We ran r2SCAN on ScPd$_2$Zn$_{10}$ [#69] and found that its volume-normalized absorption cross section of a small nanosphere in water (400–700 nm) is 16 μm²/μm³ and its volume-normalized absorption cross section of a small nanosphere in water (700–1350 nm) is 3.5 μm²/μm³.
We ran r2SCAN on Hf$_5$ZnSb$_3$ [#193] and found that its volume-normalized absorption cross section of a small nanosphere in water (400–700 nm) is 15 μm²/μm³ and its volume-normalized absorption cross section of a small nanosphere in water (700–1350 nm) is 4.6 μm²/μm³.
When MgPt [#123] is calculated with r2SCAN, the volume-normalized absorption cross section of a small nanosphere in water (400–700 nm) is 18 μm²/μm³ and the volume-normalized absorption cross section of a small nanosphere in water (700–1350 nm) is 4.9 μm²/μm³.
We ran r2SCAN on Nb2Ru3Ga [P4/mmm] and found that its volume-normalized absorption cross section of a small nanosphere in water (400–700 nm) is 7.3 μm²/μm³ and its volume-normalized absorption cross section of a small nanosphere in water (700–1350 nm) is 4.0 μm²/μm³.
We ran r2SCAN on ScTaP$_2$ [#160] and found that its volume-normalized absorption cross section of a small nanosphere in water (400–700 nm) is 12 μm²/μm³ and its volume-normalized absorption cross section of a small nanosphere in water (700–1350 nm) is 2.9 μm²/μm³.
When Rb2AgCuBr4Cl2 [I4/mmm] is calculated with r2SCAN+U+rVV10, the volume-normalized absorption cross section of a small nanosphere in water (400–700 nm) is 18 μm²/μm³ and the volume-normalized absorption cross section of a small nanosphere in water (700–1350 nm) is 30 μm²/μm³.
We ran r2SCAN on Sr$_2$Pt$_4$Si$_3$Sb [#115] and found that its volume-normalized absorption cross section of a small nanosphere in water (400–700 nm) is 28 μm²/μm³ and its volume-normalized absorption cross section of a small nanosphere in water (700–1350 nm) is 5.0 μm²/μm³.
We ran r2SCAN on CeCoAl [C2/m] and found that its volume-normalized absorption cross section of a small nanosphere in water (400–700 nm) is 13 μm²/μm³ and its volume-normalized absorption cross section of a small nanosphere in water (700–1350 nm) is 4.7 μm²/μm³.
We ran r2SCAN on MoFe$_4$Pt [#216] and found that its volume-normalized absorption cross section of a small nanosphere in water (400–700 nm) is 9.7 μm²/μm³ and its volume-normalized absorption cross section of a small nanosphere in water (700–1350 nm) is 3.6 μm²/μm³.
We ran r2SCAN+rVV10 on Zr$_2$TaTe$_6$ [#12] and found that its volume-normalized absorption cross section of a small nanosphere in water (400–700 nm) is 18 μm²/μm³ and its volume-normalized absorption cross section of a small nanosphere in water (700–1350 nm) is 7.1 μm²/μm³.
We ran r2SCAN on Ba2PdSi [Amm2] and found that its volume-normalized absorption cross section of a small nanosphere in water (400–700 nm) is 18 μm²/μm³ and its volume-normalized absorption cross section of a small nanosphere in water (700–1350 nm) is 6.5 μm²/μm³.
When BaAu$_2$Bi$_2$ [#11] is calculated with r2SCAN+rVV10, the volume-normalized absorption cross section of a small nanosphere in water (400–700 nm) is 15 μm²/μm³ and the volume-normalized absorption cross section of a small nanosphere in water (700–1350 nm) is 6.0 μm²/μm³.